Computed values

trigonal ZnVBaF6 [P312]
functional: DFT (r2SCAN)
average electron effective mass: 0.56 mₑ

B1 niobium monocarbide, [111] axis strained by +2.25%, remaining dimensions unchanged
functional: DFT (PBEsol)
average DOS within approximately ±0.2 eV of the Fermi level: 0.370 states/eV per atom
mean carrier speed at the Fermi energy: 7.959 10⁵ m/s
strain energy: 9.085 meV atom⁻¹
σ_uniaxial (tensile > 0): 11.78 GPa

1T-chromium diselenide
functional: hybrid DFT (HSE06)
net magnetic moment μ: 0.79 μ_B/atom

tetragonal Ga4Co3Mn [P4/mmm], under uniaxial strain of +2% in the [001] direction
functional: PET-OMat-S (machine-learned potential)
remark: doubtful: it relaxed to a cell whose proportions differ from the given one's by over 8%
volume per atom: 12.4 Å3/atom

CaBiS2Br [C2/m], +3% biaxial strain in the (010) plane
functional: DFT (PBEsol)
calculated VBM–CBM gap: 2.03 eV

rhombohedral PbSnSi2 [R3m]
functional: DFT (r2SCAN)
C33: 99.99 GPa
C44: 24.76 GPa
highest Γ-point phonon frequency of the simulation cell: 440.7 1/cm
isotropic Poisson ratio (VRH): 0.288
aggregate compressional wave velocity VP: 3.951 km s⁻¹
speed of sound (shear waves, polycrystal): 2.156 km s⁻¹

TlScF6 [R-3]
functional: hybrid DFT (HSE06)
remark: without LO-TO splitting
maximum zone-center phonon frequency (no LO-TO splitting): 613 1/cm

tetragonal Al2NP [P-4m2]
functional: DFT (r2SCAN)
remark: doubtful: the average over energy may be far from the value at the Fermi level itself, and can even change the other way
average DOS within approximately ±0.2 eV of the Fermi level: 0.088 states/eV per atom

rhombohedral TiNBr (titanium nitride bromide) [R-3m], [11-20] axis strained by -3%, remaining dimensions unchanged
functional: HSE06+D3(BJ)
remark: without LO-TO splitting
maximum zone-center phonon frequency (no LO-TO splitting): 663 1/cm

trigonal Bi2Ca2Ba [P-3m1]
functional: PET-MAD-S 1.6+D3(BJ) (machine-learned potential)
C44: 24.02 GPa
isotropic Poisson ratio (VRH): 0.231
aggregate compressional wave velocity VP: 3.142 km s⁻¹
speed of sound (shear waves, polycrystal): 1.859 km s⁻¹
ΘD (elastic): 179.0 K

orthorhombic ZnY2Sb [Amm2]
functional: r²SCAN-L
E_form: -0.79 eV atom⁻¹

tetragonal In3Zr [I4/mmm]
functional: DFT (r2SCAN)
volume per atom: 22.4 Å3/atom